Computed values

The (100) surface of Ag2HgSiTe4 (I-42m) (15.7 Å film) was studied in r²SCAN, where its E_surf equals 0.36 J/m^2. A (010)-oriented surface of Ge2PdPt (P21/m) (t_film = 7.3 Å) was studied in GGA-PBEsol, where its E_surf equals 1.41 J/m^2. A (0001)-oriented surface of Co3Ru (P63/mmc) (t_film = 4.0 Å) was studied in GGA-PBEsol, where its E_surf equals 2.58 J/m^2. Within r²SCAN, the (010) surface of TaWGe2Si2 (Amm2) (9.3 Å film) (remark: doubtful: it includes the strain energy of another functional's geometry) is found to have an E_surf of 2.09 J/m^2. A (111)-oriented surface of L12 Ir3Zr (Pm-3m) (t_film = 13.8 Å) was studied in BLYP (remark: doubtful: it includes the strain energy of another functional's geometry), where its E_surf equals 1.95 J/m^2. Within LDA, a (100)-oriented surface of θ-Al2O3 (t_film = 5.8 Å) (remark: doubtful: it includes the strain energy of another functional's geometry) is found to have an E_surf of 1.16 J/m^2. Measurements on Al2O3 (phase not stated) find a mean surface energy of 0.905 J/m² (polycrystal). Within GGA-PBEsol, the (10-10) surface of TaCr2 (P63/mmc) (8.4 Å film) (remark: doubtful) is found to have an E_surf of 3.52 J/m^2. Within MACE-MPA-0 (machine-learned potential), the (11-20) surface of Ge3SSeTe (P3m1) (7.9 Å film) is found to have an E_surf of 0.12 J/m^2. Within GGA-PBEsol, a (110)-oriented surface of InP (t_film = 8.4 Å) (remark: doubtful: it includes the strain energy of another functional's geometry) is found to have an E_surf of 0.68 J/m^2. In the lab, the (110) surface of InP (F-43m) shows a surface energy of 0.86 J/m² (single crystal, (110) face, indentation bend fracture). A (0001)-oriented surface of Te (P3121) (t_film = 4.0 Å) was studied in PET-OMat-S (machine-learned potential), where its E_surf equals 0.31 J/m^2. A (100)-oriented surface of Ga3Zr (I4/mmm) (t_film = 3.9 Å) was studied in PET-OMat-S (machine-learned potential), where its E_surf equals 1.32 J/m^2. The (10-11) surface of AuAg2 (P-3m1) (4.8 Å film) was studied in PET-OMat-S (machine-learned potential), where its E_surf equals 0.68 J/m^2. A (010)-oriented surface of O2Ti-II (Pbcn) (t_film = 10.9 Å) was studied in GGA-PBE (remark: doubtful: it includes the strain energy of another functional's geometry), where its E_surf equals 0.74 J/m^2. Experimentally, O2Ti (rutile, P42/mnm) has a mean surface energy of 2.2 J/m² (calorimetry). Within GGA-PBE, a (10-10)-oriented surface of LiMg2 (R32) (t_film = 4.7 Å) is found to have an E_surf of 0.64 J/m^2. A (110)-oriented surface of C2TaV (P4/mmm) (t_film = 4.3 Å) was studied in r²SCAN (remark: doubtful: it includes the strain energy of another functional's geometry), where its E_surf equals 1.61 J/m^2. Within GGA-PBE, a (110)-oriented surface of antifluorite Li2Se (t_film = 4.3 Å) is found to have an E_surf of 0.40 J/m^2. Within r²SCAN, a (001)-oriented surface of Co2Ge3Hf3 (Cmcm) (t_film = 6.6 Å) (remark: doubtful: it includes the strain energy of another functional's geometry) is found to have an E_surf of 1.81 J/m^2. Within PET-MAD-S 1.6 (machine-learned potential), a (010)-oriented surface of C3Hf2Ti (Cmmm) (t_film = 6.8 Å) is found to have an E_surf of 2.02 J/m^2. A (11-20)-oriented surface of ordered Hg0.5Mg0.5Te (R3m) (t_film = 6.9 Å) was studied in SevenNet-0+D3(BJ) (machine-learned potential), where its E_surf equals 0.39 J/m^2. A (110)-oriented surface of Ge2HfSi2Ti (F222) (t_film = 4.3 Å) was studied in GGA-PBEsol, where its E_surf equals 1.49 J/m^2. Within MACE-MPA-0 (machine-learned potential), a (110)-oriented surface of body-centered tetragonal In (t_film = 19.5 Å) (remark: doubtful) is found to have an E_surf of 0.36 J/m^2. As measured, In (I4/mmm) has a mean surface energy of 0.674 J/m² (high temperature, near melting point). A (110)-oriented surface of L10 AgAu (t_film = 8.2 Å) was studied in PW91, where its E_surf equals 1.12 J/m^2. Within rigid-ion Morse (force field), a (001)-oriented surface of ordered Ge0.5Si0.5O2 (P21/c) (t_film = 4.7 Å) is found to have an E_surf of 1.69 J/m^2. The (010) surface of Ta2O5 (Cmmm) (19.7 Å film) was studied in PBE+rVV10L (remark: doubtful: it includes the strain energy of another functional's geometry), where its E_surf equals 0.79 J/m^2.